DFT results

β-Si3N4(0001) covered with NH2 (6.0 nm⁻²) and NH (6.0 nm⁻²), band of the scissor of NH2 bonded to Hf and Si (one mode per cell) at the reacting site before the step N-Hf(NH2)(NEtMe)2* + NH3 → N-Hf(NH2)2(NEtMe)* + HNEtMe (earlier: Hf(NEtMe)4 binds at N-H and loses NEtMe as HNEtMe, then NH3 replaces the grafted group's NEtMe with NH2, releasing HNEtMe), 1.5 nm² surface cell / r2SCAN+rVV10 (remark: not checked against measurements) / absolute IR intensity A per cell (E-field perpendicular to the surface) 3.8 km/mol
OH-terminated α-cristobalite SiO2(101) with 4.9 single Si-OH groups per nm², band of the antisymmetric C-H stretch of CH3 bonded to N (the lower in wavenumber of 2 such; 5 modes per cell) at the reacting site after the step La-O-H* + Hf(NMe2)4 → La-O-Hf(NMe2)3* + HNMe2 (earlier: LaCp3 binds at O-H and loses Cp as CpH, then H2O replaces the grafted group's Cp with OH, releasing CpH (twice)), 1.6 nm² surface cell / DFT-PBEsol (remark: not checked against measurements; another conformer than in r2SCAN+rVV10; other bonds also changed, which the equation doesn't show; the product may have lower forms; rough, from few k-points) / IR intensity per cell summed over both in-plane directions 200 km/mol
surface-hydroxylated α-Al2O3(0001) with bridge-bonded OH at an areal density of 15.3 nm⁻², band of the bend of OH bonded to two Al (mixed with the wag of CH2 bonded to C and Ru; the 2nd highest in wavenumber of 3 such; one mode per cell) at the reacting site after the step Ru(dmbd)(CO)3 → Ru(dmbd)(CO)2* + CO (dmbd = 2,3-dimethylbutadiene), 1.4 nm² surface cell / rev-vdW-DF2 (remark: not checked against measurements; the product may have lower forms) / absolute IR intensity A per cell (E-field perpendicular to the surface) 2.2 km/mol
Si(110) slab with H atoms on the remaining surface sites, band of the antisymmetric Ge-H stretch of GeH3 bonded to Ge (2 modes per cell) at the reacting site after the step GeH4(g) → GeH3* + H* (at two bonded surface atoms (bare Ge and bare Ge)), 1.3 nm² surface cell / r2SCAN+rVV10 (remark: not checked against measurements; the product may have lower forms) / absolute IR intensity A per cell (E-field perpendicular to the surface) 0.1 km/mol
amorphous InGaZnO4 with 6.9 OH per nm², band of the bend of OH bonded to Ga and In (the 2nd highest in wavenumber of 3 such; one mode per cell) at the reacting site after the step O-H* + AlMe3 → O-AlMe2* + CH4, 1.2 nm² cell / rev-vdW-DF2 (remark: not checked against measurements; one small patch, and a learned potential made the glass; the product may have lower forms) / absolute IR intensity A per cell (E-field perpendicular to the surface) 21 km/mol
a-HfO2 (6.7 OH/nm²), band of the bend of OH bonded to two Hf (the 3rd highest in wavenumber of 5 such; one mode per cell) at the reacting site before the step O-HfCl3* + H2O → O-HfCl2(OH)* + HCl (earlier: HfCl4 binds at O-H and loses Cl as HCl), 1.2 nm² surface cell / DFT-PBEsol (remark: not checked against measurements; one small patch, and a learned potential made the glass) / absolute IR intensity A per cell (E-field perpendicular to the surface) 12 km/mol
clean Mo(110) surface, band of the skeletal bend at C bonded to O and W (mixed with the skeletal bend at W bonded to five C and four Mo; skeletal bend at C bonded to three Mo, O and W; 3 modes per cell) at the reacting site after the step W(CO)6 → W(CO)5* + CO*, 1.1 nm² surface cell / rev-vdW-DF2 (remark: not checked against measurements; the product may have lower forms) / absolute IR intensity A per cell (E-field perpendicular to the surface) 15 km/mol